Simulation summary

Q: What does transition-state theory on optB88-vdW//r2SCAN+rVV10 give for the reaction C4H9* → C4H8 + H* at a full inhibitor layer of butanethiol (bound by BuSH → C4H9* + S* + ½ H2; 2.7 per nm²) on W (110), bare (A = 1.48 nm² per cell) (remark: r2SCAN+rVV10 missed its lab check on layers' densities and losses)?
A: The Arrhenius activation energy of the forward reaction (250 °C) is 0.22 eV, the log10 of the rate constant of the forward reaction in s⁻¹ (250 °C) is 11.2, the log10 of the reverse rate constant in s⁻¹ (250 °C) is 10.8, the Arrhenius activation energy of desorption of the gaseous product (250 °C) is 1.02 eV and the log10 of the rate constant of desorption of the gaseous product in s⁻¹ (250 °C) is 8.6.

Q: What does rev-vdW-DF2 give for the reaction CO* → C* + O* on Si-terminated hexagonal MoSi2(10-11) (remark: this method missed its lab check)?
A: The activation barrier from the adsorbed reactant is 1.09 eV and the energy of the transition state relative to the gas-phase reactant is -0.30 eV.

Q: What does r2SCAN ΔSCF give for an N atom (bonded to 6 Ti at 1.97 to 2.55 Å; 2.2 Å from the defect's centre; 1.9 Å into the electrode from the electrode's outer plane) at interstitial O (3.2 Å into the electrode from the electrode's outer plane) in a stack of amorphous Al2O3 between TiN(001) electrodes with 5.2 more O per nm² (remark: atoms' shifts narrowly missed their lab check; one small model of the interface; the stack has a lower, rebuilt form)?
A: The core-level N 1s binding energy (from the Fermi level, calibrated to one measured line) is 396.37 eV and the core-level N 1s binding-energy shift (relative to the mean line inside the electrode without the defect) is -0.92 eV.

Q: What does r2SCAN-D4//ωB97X-D3(BJ) give for the gas-phase dissociation ZrEtCl → ZrCl + C2H5 (remark: not checked against measurements; a ground state's spin is unsure)?
A: The bond dissociation energy at 0 K is 2.78 eV.

Task: estimate the ωB97M-V//ωB97X-D3(BJ) result for the gas-phase ion-pair formation e⁻ + AsEt3 → AsEt2⁻ + C2H5⁺ + e⁻ (remark: not checked against measurements).
Answer: thermochemical threshold energy at 0 K 9.83 eV

Task: estimate the r2SCAN-D4//ωB97X-D3(BJ) result for the gas-phase ion-pair formation e⁻ + Ru(EtCp)(CO) → Ru(EtCp)⁻ + CO⁺ + e⁻ (remark: not checked against measurements; a ground state's spin is unsure).
Answer: thermochemical threshold energy at 0 K 16.02 eV

Task: estimate the ωB97M-V//ωB97X-D3(BJ) result for dissociative electron ionisation of an isolated CoBr3 molecule into CoBr2⁺, atomic bromine and 2 outgoing electrons (remark: not checked against measurements; a ground state's spin is unsure).
Answer: thermochemical threshold energy at 0 K 11.48 eV

Task: estimate the HSE06-D3(BJ)//r2SCAN+rVV10 result for the reaction Zn(NMe3)2* + 2 F* → Zn vacancy + ZnF2(NMe3)2(g) at a top Zn atom (originally bonded to 4 F and 1 O) on fluorinated wurtzite ZnO (10-10) surface with an F coverage of 11.9 nm⁻² (surface area of 1.34 nm² per cell) (remark: not checked against measurements; a state may be metastable; the surface is metastable, as it has a lower form).
Answer: desorption energy of the etch product 2.75 eV

Q: What does r2SCAN+rVV10 give for the reaction O-H* + SiH2(NEt2)2 → O-SiH(NEt2)2* + H2 (first ligand exchange) on α-cristobalite SiO2(101) at a hydroxyl coverage of 4.9 nm⁻² (one OH per silanol Si) (in-plane supercell area of 1.63 nm²)?
A: The H-H distance at the transition state (a bond that the reaction forms) is 1.16 Å, the Si-O distance at the transition state (a bond that the reaction forms) is 1.85 Å, the O-H distance at the transition state (a bond that the reaction breaks) is 1.12 Å, the Si-H distance at the transition state (a bond that the reaction breaks) is 1.68 Å and the lower bound on the transition state's imaginary frequency is 1070 cm-1.

Q: What does optB88-vdW//rev-vdW-DF2 give for the reaction SiFI* → SiF* + I* on Si-terminated NbSi2(10-12) (remark: not checked against measurements)?
A: The reaction energy (each species adsorbed separately) is -0.87 eV.

Q: What does r2SCAN ΔSCF on r2SCAN+rVV10 geometries give for an N atom (bonded to 2 C, and to Si of the surface) of intact adsorbed imidazole on Si(100)-(2×1), with one Cl on each dimer atom (coverage 0.85 per nm²) (remark: a bond of the surface opens)?
A: The core-level N 1s binding energy (from the vacuum level of the adsorbate-free surface, calibrated to one measured line) is 406.31 eV.

Q: What does HSE06 on r2SCAN geometries give for interstitial H (charge 0; as H on metal; nearest metals Zn at 1.7 Å, Zn at 1.8 Å, Ga at 3.1 Å, Ga at 3.2 Å and Zn at 3.7 Å) in amorphous 1:1:4 indium-gallium-zinc oxide (remark: not checked against measurements; a learned potential made the glass; the structure isn't a minimum in HSE06; this form is never the stable one in HSE06)?
A: The standard deviation of the whole ESR pattern from In, Ga and H hyperfine splittings is 13.5 mT, the standard deviation of the whole ESR pattern from In, Ga and H hyperfine splittings (without the nucleus that adds most) is 2.6 mT and the participation ratio of the spin (as a share of a cell of about 160 atoms) is 0.038.

Task: estimate the RPBE//r2SCAN+rVV10 result for the etch reaction ZrF4(s) + 3 CF3COOH(g) → ZrF(CF3COO)3(g) + 3 HF(g) of bulk ZrF4 [C2/c] (remark: only r2SCAN+rVV10 has a lab check's verdict).
Answer: overall reaction energy per atom removed 1.70 eV

Task: estimate the RPBE//rev-vdW-DF2 result for the reaction Ru(tmm)(CO)3* → Ru(CO)3* + tmm* on Ru(0001) precovered with 3.8 NH per nm² (1.59 nm² cell, tmm: trimethylenemethane) (remark: the barrier may be too high, as the path starts above the reactants' lowest state; DFT didn't follow the whole path).
Answer: energy of the transition state relative to the gas-phase reactant 0.47 eV

Task: estimate the ωB97M-V//ωB97X-D3(BJ) result for the gas-phase dissociative ionization e⁻ + Ni(CO)3(SMe2) → Ni(CO)3⁺ + Me2S + 2 e⁻ (remark: not checked against measurements; far from the other functionals; the double hybrid and the other functionals disagree).
Answer: thermochemical threshold energy at 0 K 8.30 eV

Task: estimate the optB88-vdW//rev-vdW-DF2 result for the reaction BC* → B* + C* on Ni/Si-terminated NiSi(111) (remark: not checked against measurements; the surface itself rearranges).
Answer: reaction energy (each species adsorbed separately) 0.19 eV